Calculated properties

Within SevenNet-0 (machine-learned potential), Al2SeS (Pmn21) (remark: doubtful: it relaxed to a cell whose proportions differ from the given one's by over 8%) is found to have a volume of 25.0 Å³ per atom.

Within DFT-LDA, γ-InSe (R3m) is found to have a volume of 28.2 Å³ per atom.